Calculated properties

| Crystal | Space group | Case | Method | Remark | Result |
|---|---|---|---|---|---|
| OH-covered β-Ga2O3(010) (terminal hydroxyl density 5.8 nm⁻², bridging hydroxyl density 5.8 nm⁻²) | - | O atom (bonded to H and C; donating an H bond to O) of intact adsorbed HCOOH, coverage 0.73 per nm² | PBEsol ΔSCF on r2SCAN+rVV10 geometries | not checked against measurements; partly dissociated, with a bond stretched by over 18%; at best metastable, as a reacted form is lower | O 1s binding energy shift relative to O bonded to H and C in gas-phase HCOOH -2.51 eV |
| Al migration in bulk fcc Rh | - | - | r²SCAN | this method missed its lab check | Q (formation + migration) 3.47 eV |
| Nb2N | P-31m | Ir_Nb center, rich limits set by the pure elements or spontaneous vacancies, ignoring other compounds | PBEsol on r2SCAN geometries | not checked against measurements | heat of solution of bulk iridium at the Nb-rich limit 2.73 eV; heat of solution of bulk iridium at the N-rich limit 1.12 eV |
| amorphous In-Ga-Zn oxide (In:Ga:Zn = 1:4:1) | - | O atom (bonded to 3 Ga and 1 Zn; 2.68 Å from the defect) at an O vacancy (charge +2; the missing O was bonded to 1 In, 1 Ga and 1 Zn; nearest metals Zn at 2.2 Å, In at 2.4 Å, Ga at 2.7 Å, Ga at 3.2 Å and Ga at 3.8 Å) | r²SCAN | such values missed their lab check; a learned potential made the glass | ¹⁷O quadrupolar coupling constant C_Q 2.79 MHz; ηQ 0.54 |
| 3C-SiC | - | vanadium at the Si position, 3C polytype, charge -1, spin 1, about Td symmetry, nucleus: Si with 4 C at 1.89 Å, 5.34 Å from the atom with the most spin, mean of 12 alike | r2SCAN on HSE06 geometries | the isotropic part lacks core polarization | ²⁹Si isotropic hyperfine coupling constant -0.75 MHz; axial component b of the ²⁹Si hyperfine tensor (A∥ = a + 2b) -0.08 MHz |
| MgAl2O4 spinel | Fd-3m | Re_Al center | r2SCAN with HSE06 band edges | spin-orbit coupling matters here, and is left out; less sure for a partly filled d or f shell; the host's gap may be too narrow | double acceptor level (−1/−2) above Ev 6.85 eV; double acceptor level (−1/−2) below Ec 0.33 eV |
| *SiCl2I → *SiCl2 + *I on Mo5Si3(110) (Si-terminated) | - | - | rev-vdW-DF2 | not checked against measurements | ΔEr (each adsorbed species calculated separately) -1.15 eV |
| first transition state (TS1) for breaking the Si-N bond of the Si3N4 model cluster Si(NH2)2(OH)-NHSiH3 with HF2⁻(aq) | - | 2 further explicit waters, etchant at 1 mol/L, associative path; at this point: Si-F forms | B3LYP-D4/C-PCM | - | Si–N(leaving group) distance 1.705 Å; modulus of the imaginary frequency ωi 139 1/cm; Si-F distance (forming bond) 2.264 Å; entering group–reaction centre–leaving group angle 77 deg |
| hydroxylated monoclinic HfO2(-111), with 2.3 terminal OH and 2.3 bridging OH per nm² | - | band of the antisymmetric C-H stretch of CH3 bonded to S (2 modes per cell) at the reacting site after the step OH* + MeSO3H → O3SMe* + H2O, 1.3 nm² cell | r2SCAN+rVV10 | the product may have lower forms | bond length averaged over the stretching bonds 1.089 Å; interatomic force constant along the bond axis, from the Cartesian Hessian 31.4 eV/Å² |
| amorphous indium gallium zinc oxide with an atomic ratio of In:Ga:Zn = 10:1:1 | - | H atom (neighbours In at 1.78 Å (which has 5 O); nearest O at 2.63 and 2.71 Å) at an O vacancy holding one H (charge -1; as H on metal; the missing O was bonded to 4 In; nearest metals In at 1.7 Å, In at 1.9 Å, In at 2.6 Å, In at 2.6 Å and In at 4.0 Å) | LAK on r2SCAN geometries | such values missed their lab check, which had only other elements; a learned potential made the glass; it may ionize in a larger cell; metals trap two of the electrons, and in HSE06 such forms are almost never as stable as charge +1 | ²H QCC (C_Q) 0.052 MHz; ηQ 0.09 |
| (100) ScF3 at the fivefold site | - | reaction Sc* + N2H4(g) → Sc(N2H4)* at a top Sc atom (originally bonded to 5 F), 1.62 nm² cell | RPBE//r2SCAN+rVV10 | not checked against measurements; includes a rearrangement of the surface | ligand-uptake reaction energy -1.10 eV |
| (10-10)-oriented β-Si3N4 with 4.5 NH2 and 4.5 NH surface species per nm² | - | band of the symmetric C-H stretch of CH3 bonded to N (the lower in wavenumber of 2 such; one mode per cell) at the reacting site after the step N-H* + Hf(NMe2)4 → N-Hf(NMe2)3* + HNMe2, 1.3 nm² cell | r2SCAN+rVV10 | the product may have lower forms | bond length averaged over the stretching bonds 1.108 Å; interatomic force constant along the bond axis, from the Cartesian Hessian 25.4 eV/Å² |
| α-cristobalite SiO2(101) surface with 4.9 single silanol groups per nm² | - | band of the Si-O stretch of O bonded to Hf and Si (mixed with the Hf-O stretch of O bonded to Hf and Si; one mode per cell) at the reacting site before the step Hf-O-H* + GaMe3 → Hf-O-GaMe2* + CH4 (earlier: HfCl4 binds at O-H and loses Cl as HCl, then H2O replaces the grafted group's Cl with OH, releasing HCl (three times)), 1.6 nm² cell | PBEsol | not checked against measurements; rough, from few k-points | in-plane infrared intensity Ix + Iy per cell 33 km/mol |
| Si (Fd-3m) with Be on 1.56% of the Si sites (7.7×10²⁰ cm⁻³) | - | periodic array of neutral dopants, at the undoped r2SCAN lattice, no spin-orbit coupling | r²SCAN | the same calculation in HSE06 missed its lab check | computed Δ(EC − EV) on doping for the host-like band edges -0.111 eV |
| amorphous ZrO2 on amorphous Al2O3 | - | Al atom (bonded to 4 O at 1.84 to 1.87 Å; 1.7 Å from the defect's centre; 2.7 Å into the amorphous Al2O3 from the interface) at an O vacancy (charge 0; 1.1 Å into the amorphous Al2O3 from the interface) in a stack | r2SCAN ΔSCF on HSE06 geometries | atoms' shifts narrowly missed their lab check; one small model of the interface; the frozen core made Al's shifts 12% off in test molecules | Al 2p core-level shift relative to the same atom in the defect-free structure -0.96 eV |
| ordered Ga0.5Al0.5Sb | P-4m2 | Cu_Ga center, an ordered alloy, with the pure elements as reservoirs | HSE06 | not checked against measurements | formation energy with the Fermi level at midgap 1.30 eV; stable charge state q at midgap EF -2 e; formation energy at the VBM for charge state -1 1.92 eV; formation energy at the VBM for charge state -2 2.39 eV |
| MgO | Fm-3m | Li on Mg's site next to N on O's site, charge +3, spin 1/2, about Cs symmetry, nucleus: Mg with 5 O at 1.95 to 2.14 Å and 1 N at 2.34 Å, 2.34 Å from the atom with the most spin, mean of 2 alike | r2SCAN on HSE06 geometries | the isotropic part lacks core polarization | ²⁵Mg isotropic hyperfine coupling constant 1.38 MHz; ²⁵Mg axial hyperfine parameter b (A∥ = a + 2b) 0.16 MHz |
| amorphous indium gallium zinc oxide with an atomic ratio of In:Ga:Zn = 2:1:3 | - | O atom (bonded to 1 In and 3 Zn; 2.53 Å from the defect) at an O vacancy holding one H (charge -1; as H on metal; the missing O was bonded to 2 In and 2 Zn; nearest metals Zn at 1.5 Å, In at 1.7 Å, Zn at 2.1 Å, In at 2.5 Å and In at 3.5 Å) | HSE06 on r2SCAN geometries | such values missed their lab check; a learned potential made the glass; it may ionize in a larger cell; metals trap two of the electrons, and in HSE06 such forms are almost never as stable as charge +1 | ¹⁷O quadrupolar coupling constant C_Q -1.04 MHz |
| reaction Ni(tmeda)Cl2* + AlI3* → Ni(tmeda)Cl* + AlClI3* on Al-terminated Ni2Al3(10-11) | - | tmeda: tetramethylethylenediamine | rev-vdW-DF2 | further bonds break past the saddle | breaking Ni-Cl bond distance at the TS 3.10 Å; length of the forming Cl-Al bond in the transition state 2.83 Å; ν_imag of the transition state (magnitude, slab frozen) 69 1/cm; Q_ads^TS (Bader, net) -4.00 e; ZPE difference between transition state and initial state -0.01 eV |
| Ir_Ta in TaSi2(10-12) (Si-terminated, site depth 3.3 Å) | - | - | BEEF-vdW on rescaled rev-vdW-DF2 geometries | the same calculation in rev-vdW-DF2 missed its lab check on pure metals | formation energy of substitutional Ir on the Ta site (referenced to the elemental solids) 0.72 eV; segregation energy relative to the equivalent site 4.2 Å below the surface (negative if this site is favored) -0.37 eV |
| hydroxyl-covered (0001) face of alpha-Al2O3 bearing 15.3 bridged OH groups per square nanometre | - | C atom (in a molecule with no bond to the surface; bonded to 3 H and C; one of 2 alike) of intact adsorbed Ru(EtCp)2, coverage 0.73 per nm² | HSE06 ΔSCF on r2SCAN+rVV10 geometries | not checked against measurements | core-level C 1s binding-energy shift (relative to C bonded to 3 H and C in gaseous Ru(EtCp)2) -0.97 eV |
| (K, Ta) co-doped Ruddlesden-Popper Sr5Ti4O13 (1 K on Sr sites and 1 Ta on Ti sites per 2 formula units) | - | lowest arrangement found, stress-free, space group C2, the ideal Ruddlesden-Popper cell's axes a ≤ b, single domain at 0 K and fixed strain | r2SCAN+rVV10 with PBEsol's Born charges and ε∞ | this method missed its lab check; the cell is polar, so this may be a frozen ferroelectric's response | relative permittivity εr in the b direction from the D–E chord between ±1 MV/cm 119; change in polarization along b on applying 1 MV/cm 10.41 μC/cm²; dielectric energy density at an applied field of 1 MV/cm in the b direction 4.57 J/cm³ |
| a Si vacancy near the interface of Si4O5N2 on Si(001) | - | 1.0 Å into the Si from interface 1, at a site bonded to 1 O + 3 Si | HISS | one site in one model; its rebonding leaves an atom further out short of a bond; the same calculation in HSE06 missed its lab check | effective correlation energy U (negative for negative-U behavior), charge state +1 0.92 eV |
| ordered Hf0.5Zr0.5O2 | Pc | Ga_Hf–W_Hf, polar orthorhombic phase, Hf and Zr in alternate (001) planes, charge +1, atom: W with 7 O at 1.84 to 2.23 Å, part of the defect | HSE06 ΔSCF on r2SCAN geometries | such values missed their lab check, which had only other elements | W 4f core-level binding energy shift relative to substitutional W on the Hf site in charge state +2 -0.31 eV |